formula; space group; system; method; result
2H-WS2; P63/mmc; H on S's site; HSE06; "distance from the H atom to its nearest neighbour, W (charge +1) 2.06 Å; displacement of the H atom from the lattice site (charge +1) 0.52 Å"
2H-WSe2; -; H substitutional on Se (H_Se); DD-RSH-CAM; "distance from the H atom to its nearest neighbour, W (charge +1) 2.06 Å; displacement of the H atom from the lattice site (charge +1) 0.70 Å; distance from the H atom to its nearest neighbour, W (charge 0) 2.02 Å; displacement of the H atom from the lattice site (charge 0) 0.75 Å; distance from the H atom to its nearest neighbour, W (charge -1) 2.03 Å; displacement of the H atom from the lattice site (charge -1) 0.79 Å"